{"compound": "MnCoNi2", "space_group": "Pmmm, no. 47", "system": "-1.6% (001) biaxial strain", "method": "DFT (LDA)", "remark": "not the ground state", "magnetization M [Bohr magnetons per atom]": 0.73}
{"compound": "K2Ni6O7", "space_group": "P42/mnm", "method": "PBE+U", "magnetization M [Bohr magnetons per atom]": 0.00}
{"compound": "BaCaVO4", "space_group": "I4mm, no. 107", "method": "LDA+U", "magnetization M [Bohr magnetons per atom]": 0.14}
{"compound": "Re3Co5", "space_group": "Pmm2", "system": "on the lattice of Re3Ru5", "method": "DFT (LDA)", "magnetization M [Bohr magnetons per atom]": 0.66}
{"compound": "VH2 (vanadium dihydride)", "space_group": "Fm-3m, no. 225", "system": "keeping the TiH2 lattice", "method": "DFT-r2SCAN", "magnetization M [Bohr magnetons per atom]": 0.57}
{"compound": "Tl2FeGaF7", "space_group": "Imma", "method": "PBE+U", "magnetization M [Bohr magnetons per atom]": 0.36}
{"compound": "CuTi4AlSe8", "space_group": "F-43m, no. 216", "method": "DFT-PBE", "magnetization M [Bohr magnetons per atom]": 0.17}
{"compound": "Sr2SnRuO6", "space_group": "P4/mmm, no. 123", "method": "DFT-PBEsol", "magnetization M [Bohr magnetons per atom]": 0.04}
{"compound": "CsRbCoF4", "space_group": "Pnma", "method": "DFT-r2SCAN", "magnetization M [Bohr magnetons per atom]": 0.43}
{"compound": "Na2MnCl4", "space_group": "Pbam, no. 55", "method": "DFT-HSE06", "magnetization M [Bohr magnetons per atom]": 0.71}
{"compound": "CsCl-type TiCu", "method": "DFT (LDA)", "magnetization M [Bohr magnetons per atom]": 0.29}
{"compound": "spinel nickel indium sulfide", "system": "ε_[111] = -2.25%, uniaxial", "method": "DFT-r2SCAN", "magnetization M [Bohr magnetons per atom]": 0.29}
{"compound": "V6O7F5", "space_group": "Amm2", "system": "Amm2 order with 62% unlike pairs", "method": "DFT-HSE06", "magnetization M [Bohr magnetons per atom]": 0.61}
{"compound": "Li2MnSiO4 (lithium manganese silicate)", "space_group": "Fmm2, no. 42", "system": "+0.5% (100) biaxial strain", "method": "DFT-PBE", "magnetization M [Bohr magnetons per atom]": 0.00}
{"compound": "VPt3Se8", "space_group": "P-3m1, no. 164", "system": "ε_[1-100] = -2%, uniaxial", "method": "PBE+D3(BJ)", "magnetization M [Bohr magnetons per atom]": 0.14}
{"compound": "SrCr4O8", "space_group": "R-3m", "method": "PBE+U", "magnetization M [Bohr magnetons per atom]": 0.77}
{"compound": "ScBiTi2O6", "space_group": "P4/mmm, no. 123", "method": "DFT-PBE", "magnetization M [Bohr magnetons per atom]": 0.07}
{"compound": "CuGaS2 (copper gallium sulfide)", "space_group": "P-6m2, no. 187", "method": "PBE+D3(BJ)", "magnetization M [Bohr magnetons per atom]": 0.12}
{"compound": "FeAl3B6O15", "space_group": "R3", "method": "DFT-r2SCAN", "magnetization M [Bohr magnetons per atom]": 0.20}
{"compound": "MgCrO2", "space_group": "R-3m, no. 166", "method": "DFT-PBE", "remark": "not the ground state", "magnetization M [Bohr magnetons per atom]": 0.66}
{"compound": "V11CoB8", "space_group": "P2/m, no. 10", "method": "DFT-PBE", "magnetization M [Bohr magnetons per atom]": 0.10}
{"compound": "V2WMoS8", "space_group": "P-6m2", "method": "DFT-PBE", "magnetization M [Bohr magnetons per atom]": 0.13}
{"compound": "Nb5Mn5Si6", "space_group": "P31m, no. 157", "method": "DFT-PBE", "magnetization M [Bohr magnetons per atom]": 0.58}
{"compound": "FeScO3", "space_group": "R32, no. 155", "method": "PBEsol+U", "magnetization M [Bohr magnetons per atom]": 0.00}